First-principles data

formula	symmetry	case	method	result
Ti2MnFePt2Al2	No. 115	Ru at the Fe position, 1-in-4 replacement	GGA-PBEsol	density of states within about 0.4 eV of the Fermi level 0.464 states/eV per atom; spin polarisation near the Fermi level 19.48 %; net spin moment of the cell 3.841 μB; largest spin moment on one atom 1.505 μB
Nb3Mo3CoCu	No. 146	-	GGA-PBEsol	density of states within about 0.4 eV of the Fermi level 1.092 states/eV per atom; spin polarisation near the Fermi level 3.44 %; largest spin moment on one atom 0.764 μB
Au3Ag2Bi3	P63/mcm	-	r²SCAN-L	density of states within about 0.4 eV of the Fermi level 0.384 states/eV per atom
TiSnSe4	No. 12	-	DFT-LDA	density of states within about 0.4 eV of the Fermi level 0.446 states/eV per atom